DFT results

(1 0 0) PrTeCl surface [P4/nmm, tetragonal], 6.6 Å slab by PBEsol+SOC => max. atomic spin moment m$_{s}$ 1.988 μB, maximum absolute m$_{orb}$ over all atomic sites 1.615 μB
SrSnO$_{3}$ [Imma, orthorhombic], C$_{\mathrm{O}}$ center (3-fold site), 1-in-18 replacement by DFT (PBEsol) => total magnetization of the cell 2 μB, max. atomic spin moment m$_{s}$ 1.168 μB
Nb$_{3}$Ge$_{2}$ [P4/mbm, tetragonal] by DFT (r2SCAN) => electronic density of states near the Fermi level (within about 0.4 eV) 0.527 states/eV per atom
Ca3Hf2TiIr3Ga3 [Imm2] by DFT (PBEsol) => Voigt–Reuss–Hill shear modulus 55.59 GPa, Young's modulus (Voigt–Reuss–Hill average) 146.3 GPa, maximum zone-centre vibrational frequency of the computational cell 299.2 cm⁻¹, mixing enthalpy with respect to F$\bar{4}$3m CaTiIrGa and F$\bar{4}$3m CaHfIrGa -1.985 meV atom⁻¹, polycrystalline Poisson's ratio ν (Hill average) 0.316, polycrystalline longitudinal elastic wave velocity v$_{l}$ 4.397 km s⁻¹
CdHg2S3 [Cm], neutral Hg-on-Cd antisite, 30-atom cell, from the pure elements by MACE-MPA-0 (machine-learned potential) => defect formation energy 1.02 eV
CrTi$_{2}$ZrN$_{4}$ [P4/mmm, tetragonal], Ti$_{\mathrm{Zr}}^{0}$ center, 32-atom simulation cell by HSE12s (remark: doubtful) => total magnetization of the cell 9.124 μB
Ti$_{3}$AuAl$_{2}$ [P4/mmm, tetragonal] by rSCAN => electronic density of states near the Fermi level (within about 0.4 eV) 0.842 states/eV per atom
Co$_{4}$PtNi$_{2}$ [Cm, monoclinic] by v2-sregTM => electronic density of states near the Fermi level (within about 0.4 eV) 1.075 states/eV per atom, spin polarization around the Fermi energy -71.09 %, max. atomic spin moment m$_{s}$ 1.848 μB
Ba$_{2}$Ca$_{7}$ [P$\bar{3}$1m, trigonal], Hf$_{\mathrm{Ca}}$ center (next to 6 Ba and 6 Ca), 14.3% Hf-doped by DFT (PBEsol) => electronic density of states near the Fermi level (within about 0.4 eV) 1.526 states/eV per atom
CsCl-type TiRu, Au$_{\mathrm{Ru}}$ center, 1-in-16 replacement by OFR2 => electronic density of states near the Fermi level (within about 0.4 eV) 0.432 states/eV per atom
VMoMnFeAl [R3m, rhombohedral], v$_{\mathrm{Mn}}^{0}$ center, 35-atom simulation cell by hybrid DFT (HSE06) => electronic density of states near the Fermi level (within about 0.4 eV) 0.427 states/eV per atom
Au [R$\bar{3}$m, rhombohedral], V$_{\mathrm{Au}}^{0}$ center, 27-atom simulation cell by DFT (r2SCAN) (remark: doubtful) => electronic density of states near the Fermi level (within about 0.4 eV) 0.244 states/eV per atom